DFT results

Al2O3 (amorphous, bare surface), Si atom (bonded to 2 H and 2 Cl) of intact adsorbed SiH2Cl2, surface concentration Γ = 0.90 nm⁻² by r²SCAN+rVV10 (remark: one small patch, and a learned potential made the glass; at best metastable, as a reacted form is lower) → interatomic distance between bonded Si and H atoms 1.47 Å, d_min(Si–Cl) 2.03 Å, Si-Cl bond length (max) 2.11 Å, height relative to the topmost heavy atom of the surface before adsorption 2.0 Å
chlorine-passivated Si0.5Ge0.5(100)-2×1 surface (one Cl on each dimer atom), Si atom (in H2ISi; bonded to 2 H and I, and to Cl of the surface) of reacted SiH2I2 (split into ClH2ISi (with Cl from the slab, with no bond to the surface) and I (on Ge)), surface concentration Γ = 0.82 nm⁻² by r²SCAN+rVV10 (remark: one random arrangement of the alloy; other products may be lower) → interatomic distance between bonded Si and H atoms 1.47 Å, interatomic distance between bonded Si and I atoms 2.44 Å, adsorbate–substrate bond distance d(Si–Cl) 2.05 Å, height relative to the topmost heavy atom of the surface before adsorption 3.0 Å